First-principles data

Calculations on FrP3O8 (P-3) with DFT-r2SCAN yield an electron effective mass m* of 0.49 m₀.
Calculations on BaSeCl (#71) with r²SCAN+rVV10 yield an electron effective mass m* of 0.39 m₀.
With DFT-r2SCAN, we obtain for Na3Al(SO4)3 (#148) an electron effective mass m* of 0.54 m₀.
Calculations on Ba4SeS3 (P2/m) with r²SCAN+rVV10 yield an electron effective mass m* of 0.61 m₀.
With r²SCAN+U, we obtain for CaNi2O4 (I41/amd) an electron effective mass m* of 1.10 m₀.
With r²SCAN+U, we obtain for Fr2RbMnO4 (#44) an electron effective mass m* of 3.90 m₀.
Calculations on double perovskite Pb2MgTeO6 (#148) with DFT-r2SCAN yield an electron effective mass m* of 0.64 m₀.
Calculations on PbO (#31) with r²SCAN+rVV10 yield an electron effective mass m* of 0.33 m₀.
Calculations on CdFe2I2Br6 (#147) with r²SCAN+U+rVV10 yield an electron effective mass m* of 25.00 m₀.
With r²SCAN+rVV10, we obtain for Tl2US3 (#11) an electron effective mass m* of 5.80 m₀.
With DFT-r2SCAN, we obtain for Na2Sn(C2O4)2 (#15) an electron effective mass m* of 4.60 m₀.
With DFT-r2SCAN, we obtain for Ag6SeSCl2 (#1) an electron effective mass m* of 0.26 m₀.
Calculations on CaFeOS (#186) with DFT-r2SCAN yield an electron effective mass m* of 1.20 m₀.
With r²SCAN+rVV10, we obtain for Rb3Ce3ZrS8 (R-3m) an electron effective mass m* of 0.93 m₀.
With r²SCAN+rVV10, we obtain for C2H5CdN3O5S (#2) an electron effective mass m* of 12.00 m₀.
With r²SCAN+U, we obtain for Bi3FeO7 (P21) an electron effective mass m* of 1.60 m₀.
Calculations on Sc2OBr2 (#12) with r²SCAN+rVV10 yield an electron effective mass m* of 2.80 m₀.
Calculations on TlBF4 (#62) with DFT-r2SCAN yield an electron effective mass m* of 0.78 m₀.
Calculations on Ba2Mn2O5 (#55) with r²SCAN+U yield an electron effective mass m* of 1.50 m₀.
Calculations on CsMnSeBr6 (P1) with r²SCAN+U+rVV10 yield an electron effective mass m* of 1.00 m₀.
Calculations on Sr2HoOsO6 (#12) with DFT-r2SCAN yield an electron effective mass m* of 0.86 m₀.
Calculations on C20H14ClNO2 (#2) with r²SCAN+rVV10 yield an electron effective mass m* of 13.00 m₀.
With r²SCAN+rVV10, we obtain for Cs2SBr4 (I4/mmm) an electron effective mass m* of 0.76 m₀.
With DFT-r2SCAN, we obtain for Tl2Pb2NpO6 (#12) an electron effective mass m* of 1.20 m₀.